Simulation summary

formula & space group & system & method & remark & substitution energy [eV] \\
\hline
Sc3InAl2N6 & Pm & Ti substituting for Sc (site 2 of 3), 1 in 6 & PBEsol & - & 1.0 \\
Au1 Hf1 In1 & No. 216 & cadmium substitutional on gold, 1 in 16 & rev-vdW-DF2 & doubtful: it includes the strain energy of another functional's geometry & 2.3 \\
Ge2 N1 Sc4 & No. 139 & sulfur substitutional on nitrogen, 1 in 5 & SevenNet-0 (machine-learned potential) & - & 1.2 \\
B1 Fe2 & No. 140 & ruthenium substitutional on iron, 1 in 16 & r2SCAN & doubtful & 0.3 \\
akimotoite (MgSiO3) & R-3 & W substituting for Si, 1 in 8 & HSE06 & doubtful: it includes the strain energy of another functional's geometry & 5.0 \\
Hf1 N4 Nb1 Ti2 & No. 99 & arsenic substitutional on nitrogen (next to 1 Hf, 4 Nb and 1 Ti), 1 in 16 & r2SCAN & doubtful & 4.1 \\
C1 Nb2 Sb1 & No. 166 & tin substitutional on antimony, 1 in 13 & r2SCAN & doubtful & 0.1 \\
Bi1 Cu1 Sr1 & No. 187 & antimony substitutional on bismuth, 1 in 8 & PBEsol & - & -0.5 \\
Hf3 Ni2 Si4 & No. 12 & arsenic substitutional on silicon (3-fold site), 1 in 12 & HSE06 & - & 0.7 \\
Ca2 O4 Sn1 & No. 55 & platinum substitutional on tin, 1 in 4 & LDA & doubtful: it includes the strain energy of another functional's geometry & 3.2 \\
Al5 As5 In1 Sb1 & No. 6 & sulfur substitutional on arsenic (site 2 of 5), 1 in 20 & PBEsol+D3(BJ) & doubtful: it includes the strain energy of another functional's geometry & -0.2 \\
As1 Ge1 P1 Zn1 & No. 24 & silicon substitutional on germanium, 1 in 8 & r2SCAN+D3(BJ) & - & -0.3 \\
Mg1 Ni4 O8 & No. 166 & selenium substitutional on oxygen (3-fold site), 1 in 16 & HSE06 & not the ground state; doubtful: it includes the strain energy of another functional's geometry & 1.2 \\
Al1 Ba1 Pd2 & No. 166 & lead substitutional on aluminum, 1 in 8 & PET-OMat-S (machine-learned potential) & - & 1.0 \\
Mg2 O4 Si1 & No. 36 & rhenium substitutional on magnesium (4-fold site), 1 in 12 & LDA & doubtful: it includes the strain energy of another functional's geometry & 9.3 \\
A15 Nb3Ir & - & chromium substitutional on niobium, 1 in 24 & r2SCAN & doubtful & 0.9 \\
Mo2 Ni1 Ti3 & No. 123 & chromium substitutional on molybdenum, 1 in 8 & HSE06 & doubtful: it includes the strain energy of another functional's geometry & -0.2 \\
Co2 In4 Sc3 & No. 174 & rhodium substitutional on cobalt (6-fold site), 1 in 6 & r2SCAN & - & -1.5 \\
As2 Cu3 Fr3 & No. 166 & tellurium substitutional on arsenic, 1 in 8 & r2SCAN & doubtful & 0.3 \\
Al1 Pd1 Pt1 & No. 62 & mercury substitutional on aluminum, 1 in 8 & SG4 & - & 2.6 \\
Zr3Pt4 & R-3 & Al substituting for Pt (site 1 of 3), 1 in 16 & PBEsol & - & 1.3 \\
Ba1 Ca3 Pd1 & No. 107 & gold substitutional on palladium, 1 in 5 & HSE06 & doubtful: it includes the strain energy of another functional's geometry & 0.1 \\
YTl2BiS4 & P2/m & Zr substituting for Bi, 1 in 4 & PET-OMAD-S (machine-learned potential) & - & -3.2 \\
Co5 Pd3 & No. 139 & zinc substitutional on cobalt (next to 8 Co and 4 Pd), 1 in 20 & PET-OMat-S (machine-learned potential) & - & -0.6 \\
O4 Pb3 & No. 55 & iridium substitutional on lead (site 1 of 2), 1 in 12 & HSE06 & doubtful: it includes the strain energy of another functional's geometry & 0.4 \\
C4 Hf5 N2 Ta1 & No. 164 & sodium substitutional on hafnium (site 3 of 3), 1 in 15 & MS1 & doubtful: it includes the strain energy of another functional's geometry & 3.5 \\
B6 Co23 & No. 225 & germanium substitutional on cobalt (next to 3 B), 1 in 23 & PET-OMat-S (machine-learned potential) & - & 1.0 \\
TiS & P63/mmc & C substituting for S, 1 in 18 & r2SCAN & - & 2.5 \\
Pb1 Te2 & No. 140 & bromine substitutional on tellurium, 1 in 16 & mBEEF & - & -0.5 \\
Rb6HgS4 & P63mc & N substituting for S (8-fold site), 1 in 16 & HSE06 & doubtful: it includes the strain energy of another functional's geometry & 5.1 \\
Ag1 Al7 La2 & No. 99 & lead substitutional on aluminum (site 4 of 5), 1 in 28 & HSE06 & - & 1.1 \\
Co1 Cr1 Fe1 O4 & No. 74 & nickel substitutional on iron, 1 in 4 & r2SCAN+rVV10 & not the ground state; doubtful: it includes the strain energy of another functional's geometry & 1.6 \\